Simulation summary

| Compound | Case | Method | Remark | Hf 4f7/2 core-level binding energy (CLBE, from the surface's pre-adsorption vacuum level, aligned to one measured peak) [eV] |
|---|---|---|---|---|
| hydroxylated monoclinic HfO2(001), with 7.6 bridging OH per nm² | surface Hf atom (bonded to 6 O, and to N of the adsorbate; 1.0 Å below the adsorbate-free surface's top heavy atom; one of 2 alike) beside the adsorbed product of the step O-H* + ZrCp(NMe2)3 → O-Zr(C5H5)(NMe2)2* + HNMe2, coverage 0.95 per nm² | PBEsol ΔSCF on r2SCAN+rVV10 geometries | its lab check passed, but had no case like this; its calibration, in a metal, may not carry over; the product may have lower forms; less sure for a transition metal in a compound | 21.08 |